Simulation summary

* 8-formula-unit CaTiO$_{3}$ perovskite supercell with 2 Y substituted for Ca and 2 Al for Ti, P1, one SQS, σ$_{ij}$ = 0: r²SCAN+rVV10 (remark: not checked against measurements) mean yttrium–ligand distance 2.384 angstrom, shortest Y bond length 2.292 angstrom, effective coordination number (ECoN) of Y 7.7, maximum Y displacement from the ideal position 0.36 angstrom, mean calcium–ligand distance 2.454 angstrom, shortest Ca bond length 2.302 angstrom
* anatase TiO$_{2}$ supercell of 16 formula units with 2 Ti replaced by Y and 1 O vacancy, space group P1, fully optimized lattice, most stable atomic arrangement found: r²SCAN+rVV10 (remark: not checked against measurements; the anatase cell is probably only metastable) mean yttrium–ligand distance 2.207 angstrom, shortest Y bond length 2.102 angstrom, effective coordination number (ECoN) of Y 5.7, maximum Y displacement from the ideal position 0.08 angstrom, mean titanium–ligand distance 1.934 angstrom, shortest Ti bond length 1.814 angstrom
* perovskite compound YAlO$_{3}$, space group 62 (Pnma), zero-stress equilibrium geometry: r²SCAN+rVV10 (remark: not checked against measurements) mean yttrium–ligand distance 2.368 angstrom, shortest Y bond length 2.250 angstrom, effective coordination number (ECoN) of Y 7.5, maximum Y displacement from the ideal position 0.28 angstrom, mean aluminum–ligand distance 1.902 angstrom, shortest Al bond length 1.893 angstrom
* Y-doped anatase TiO$_{2}$ with 1 Y on the Ti sublattice and 1 Li at interstitial sites per 8 f.u., space group P1, fully optimized lattice, most stable atomic arrangement found: r²SCAN+rVV10 (remark: not checked against measurements; functionals give different space groups) mean yttrium–ligand distance 2.219 angstrom, shortest Y bond length 2.148 angstrom, effective coordination number (ECoN) of Y 5.8, maximum Y displacement from the ideal position 0.00 angstrom, mean titanium–ligand distance 1.941 angstrom, shortest Ti bond length 1.766 angstrom
* Ti-site co-substituted SrTiO$_{3}$ perovskite (1 Y + 1 Nb, 8-f.u. cell), space group P1, fully optimized lattice, most stable atomic arrangement found: r²SCAN+rVV10 (remark: not checked against measurements) mean yttrium–ligand distance 2.178 angstrom, shortest Y bond length 2.159 angstrom, effective coordination number (ECoN) of Y 6, maximum Y displacement from the ideal position 0.05 angstrom, maximum O displacement from the ideal position 0.53 angstrom